The substitutional Ru-F pair (both on Cu sites) in Cu (copper) (No. 225) (108-site supercell) was studied in r²SCAN, where its Ru-F distance (in the most stable configuration found) equals 4.34 Å.